{"compound": "SrCaTiNbO6", "space_group": "F-43m", "method": "DFT (r2SCAN)", "shear modulus [GPa]": 98, "modulus of elasticity in tension [GPa]": 249}
{"compound": "Mo2CoB2", "space_group": "Immm", "method": "DFT (r2SCAN)", "V/N [Å^3/atom]": 10.1}
{"compound": "(10-1)-oriented Sc6SeS5 surface", "space_group": "C2/m", "method": "DFT (r2SCAN)", "surface energy σ [J/m^2]": 0.61}
{"compound": "Ba2CaO3", "space_group": "P-3m1", "system": "(10-12) surface", "method": "DFT (r2SCAN)", "VBM depth below vacuum [eV]": 3.25}
{"compound": "La4Zn2O", "space_group": "I4/mmm", "system": "(112) surface", "method": "r2SCAN+rVV10", "work function Φ [eV]": 3.26}
{"compound": "chalcopyrite CuBS2", "method": "strained cells' levels (r2SCAN, without spin-orbit coupling)", "hole deformation potential Ξh [eV]": 0.8}
{"compound": "(310)-oriented lead(II) squarate surface", "space_group": "I4/mcm", "method": "r2SCAN+rVV10", "surface energy σ [J/m^2]": 0.50}
{"compound": "MgInGaTe4", "space_group": "I-4", "method": "evGW0 from r2SCAN", "Eg^dir (evGW₀) [eV]": 2.59}
{"compound": "NiSi", "space_group": "Pmmn", "method": "DFT (r2SCAN)", "shear modulus [GPa]": 81, "modulus of elasticity in tension [GPa]": 212, "lab value": "NiSi (Pnma): Young's modulus 132 GPa (average for polycrystalline thin film)"}
{"compound": "(11-24)-oriented HfTiAl surface", "space_group": "P63/mmc", "method": "DFT (r2SCAN)", "work function Φ [eV]": 3.93}
{"compound": "rhombohedral iron trifluoride", "system": "temperature: 300, grain: 20", "method": "Boltzmann equation in r2SCAN", "mean ratio of phonon line width to phonon frequency at 300 K (DFT-BTE, r2SCAN) [%]": 2.98, "ratio of coherence conductivity κc to total lattice thermal conductivity κL at 300 K (BTE with the r2SCAN functional) [%]": 8.61}
{"compound": "Bi2SeS2", "space_group": "R3m", "method": "r2SCAN with spin-orbit coupling", "r²SCAN band gap including spin–orbit coupling [eV]": 0.23}